HSE06 on r2SCAN geometries gives an O atom (bonded to 1 In and 2 Ga; 3.76 Å from the defect) at interstitial H (charge -1; as a hydroxyl; nearest metals Zn at 2.4 Å, Zn at 2.4 Å, Ga at 2.6 Å, In at 2.9 Å and In at 3.5 Å) in reduced-density amorphous InGaZnO4 (ρ = 5.24 g cm⁻³) (remark: such values missed their lab check; a learned potential made the glass; it may ionize in a larger cell; metals trap two of the electrons, and in HSE06 such forms are almost never as stable as charge +1) an oxygen-17 quadrupolar coupling C_Q of 5.24 MHz.